* m-HfO<sub>2</sub>, Ti replacing Hf (Ti<sub>Hf</sub>), charge -1, spin 1/2, about C1 symmetry, nucleus: Hf with 7 O at 2.07 to 2.26 Å, 3.42 Å from the atom with the most spin: hybrid DFT (HSE06) (remark: hardly checked against measurements for such a metal; the isotropic part lacks core polarization) smallest-magnitude principal value of the ¹⁷⁷Hf hyperfine tensor 4.38 MHz, hafnium-177 hyperfine interaction tensor eigenvalue with the middle absolute value 4.71 MHz, ¹⁷⁷Hf principal hyperfine coupling constant (largest in magnitude) 4.84 MHz